4H-SiC [P63mc], Mg on Si's site next to Mg on Si's site, 4H polytype, charge +1, spin 5/2, on the hexagonal site of Si and the quasi-cubic site of Si, about Cs symmetry, nucleus: C with 3 Si at 1.84 to 1.85 Å and 1 Mg at 2.11 Å, 3.26 Å from the atom with the most spin
functional: hybrid DFT (HSE06)
principal ¹³C hyperfine coupling constant of smallest magnitude: 1.92 MHz
intermediate-magnitude principal value of the ¹³C hyperfine tensor: 1.98 MHz
¹³C hyperfine tensor eigenvalue with the largest absolute value: 19.4 MHz
core-polarization correction to the ¹³C Fermi-contact hyperfine coupling: -7.27 MHz

carbon [Fd-3m], Mg_C-Be_C, charge -1, spin 1/2, about Cs symmetry, nucleus: C with 4 C at 1.50 to 1.55 Å, 1.5 Å from the atom with the most spin, mean of 2 alike
functional: hybrid DFT (HSE06)
principal ¹³C hyperfine coupling constant of smallest magnitude: -8.73 MHz
intermediate-magnitude principal value of the ¹³C hyperfine tensor: -14.6 MHz
¹³C hyperfine tensor eigenvalue with the largest absolute value: -15.6 MHz
core-polarization correction to the ¹³C Fermi-contact hyperfine coupling: 0.43 MHz